* gas-phase reaction Al(iPr)3 → Al(iPr)2 + iPr: ωB97M(2)//PBE0-D3(BJ) (remark: not checked against measurements) bond dissociation enthalpy at 298 K 302.1 kJ/mol
* isolated B⁰–Sr⁰ atom pair, lowest electronic state found, head-on collision, by centre-of-mass energy: scalar-relativistic r²SCAN (remark: not checked against measurements) r$_{min}$(E = 1 eV) 1.825 Å, r$_{min}$(E = 3 eV) 1.644 Å, r$_{min}$(E = 10 eV) 1.346 Å, r$_{min}$(E = 30 eV) 1.082 Å, r$_{min}$(E = 100 eV) 0.815 Å, r$_{min}$(E = 300 eV) 0.575 Å
* ordered Hf$_{0.5}$Zr$_{0.5}$O$_2$ (No. 7), complex formed by interstitial hydrogen and a scandium substitutional on hafnium ($\mathrm{H_{i}}$–$\mathrm{Sc_{Hf}}$), polar orthorhombic phase, Hf and Zr in alternate (001) planes, charge 0, C1 symmetry, local vibrational mode: the highest of 3, mainly a stretch of O-H: HSE06 at r²SCAN's lattice harmonic vibrational wavenumber 3691 cm-1
* zinc sulfide (No. 186), IDB* inversion domain boundary on (10$\bar{1}$0), after sliding sideways from the ideal structure, repeated every 30 Å: TASK on r²SCAN geometries (remark: not checked against measurements; a shift away from the gap comes only from the repetition) computed BGN -0.020 eV, VBM shift relative to the perfect crystal 0.000 eV, conduction band minimum relative to that of the pristine bulk 0.020 eV
* ligand redistribution SiH$_2$I$_2$(g) + Al(CH$_3$)$_3$(g) → SiHI$_2$CH$_3$(g) + AlH(CH$_3$)$_2$(g): transition-state theory with Eckart tunneling on PBE0-D3(BJ)//ωB97X-D3(BJ) (remark: not checked against measurements) log₁₀ of the rate coefficient in cm³ molecule⁻¹ s⁻¹ at 100 °C in the high-pressure limit -22.7, log₁₀ of the rate coefficient in cm³ molecule⁻¹ s⁻¹ at 200 °C in the high-pressure limit -21.2, log₁₀ of the rate coefficient in cm³ molecule⁻¹ s⁻¹ at 300 °C in the high-pressure limit -20.2, log₁₀ of the rate coefficient in cm³ molecule⁻¹ s⁻¹ at 400 °C in the high-pressure limit -19.4
* alpha-tin monoxide, niobium substitutional on tin (NbSn), with the pure elements as reservoirs: HSE06 (remark: an unsure finite-size correction; a hybrid suits this metal reservoir poorly; not checked against measurements) formation energy with the Fermi level at midgap -0.20 eV, ground-state defect charge for E$_F$ − E$_V$ = E$_g$/2 2 e, ΔE$_f$(q = +2) with the Fermi energy at the VBM -0.55 eV, ΔE$_f$(q = +1) with the Fermi energy at the VBM -0.35 eV
* underdense amorphous InGaZnO$_4$ of density 5.53 g/cm³, Ga atom (bonded to 4 O; 3.43 Å from the defect) at interstitial H (charge -1; as H on metal; nearest metals In at 1.7 Å, Ga at 2.9 Å, In at 2.9 Å, Ga at 3.4 Å and Ga at 3.5 Å): HSE06 on r²SCAN geometries (remark: such values missed their lab check; a learned potential made the glass; usually not the lowest form at this charge; includes a lasting rearrangement of the glass; the sign means little, as η is near 1) NQCC C_Q for Ga-71 16.4 MHz
* gas-phase dissociative ionization e⁻ + 1,4-C6H4F2 → C6H3F2⁺ (SMILES Fc1[c]cc(F)cc1) + H + 2 e⁻, parent molecule: 1,4-difluorobenzene: ωB97M-V//ωB97X-D3(BJ) E$_{th}$ (thermochemical, 0 K) 14.04 eV